{"formula": "non-crystalline In-Zn oxide of metal composition In:Zn = 1:2", "case": "48 Zn atoms, pristine structure from quench run 5", "xc": "LAK on r2SCAN geometries", "remark": "such values missed their lab check; a learned potential made the glass", "overall mean magnitude of the ⁶⁷Zn NMR quadrupolar coupling C_Q [MHz]": 19.7, "⟨abs(C_Q)⟩ of ⁶⁷Zn over the 42 sites with 4 Zn–O bonds each [MHz]": 19.9, "⟨abs(C_Q)⟩ of ⁶⁷Zn over the 6 sites with 5 Zn–O bonds each [MHz]": 18.3}
{"formula": "amorphous In-Ga-Zn oxide (In:Ga:Zn = 1:4:1)", "case": "12 Zn atoms, defect-free, quenched sample 6", "xc": "LAK on r2SCAN geometries", "remark": "such values missed their lab check; a learned potential made the glass", "overall mean magnitude of the ⁶⁷Zn NMR quadrupolar coupling C_Q [MHz]": 23.2, "⟨abs(C_Q)⟩ of ⁶⁷Zn over the 9 sites with 4 Zn–O bonds each [MHz]": 25.4, "⟨abs(C_Q)⟩ of ⁶⁷Zn over the 3 sites with 5 Zn–O bonds each [MHz]": 16.6}